DFT results

Si GB diffusion, Σ13 (510)[001] symmetric tilt boundary in bcc W by GGA-PBEsol (remark: the same calculation in r2SCAN missed its lab check) -> activation energy for migration of the Si–vacancy pair on W sites along [1-50] 4.53 eV, Si interstitial(cy) migration barrier along [001] 3.49 eV